| compound | space group | system | functional | remark | relaxation volume (charge 0) [Å³] | slope of the formation energy with tensile biaxial strain in the (001) plane (charge 0, minimum over orientations) [meV/%] | slope of the formation energy with tensile biaxial strain in the (001) plane (charge 0, maximum over orientations) [meV/%] | slope of the formation energy with tensile strain under uniaxial stress along [110] (charge 0, minimum over orientations) [meV/%] | slope of the formation energy with tensile strain under uniaxial stress along [110] (charge 0, maximum over orientations) [meV/%] |
|---|---|---|---|---|---|---|---|---|---|
| 3C-SiC | No. 216 | V_Si-N_C, ground-state structure at each charge state q | DFT-r2SCAN | the spin is unsure; not checked against measurements | 0.5 | -25 | -2 | -35 | 31 |